Within TM, ZrCu3S4 in P-43m (-1.5% biaxial strain in the (001) plane) is found to have a DOS within ~0.2 eV of E_F of 1.004 states/eV per atom.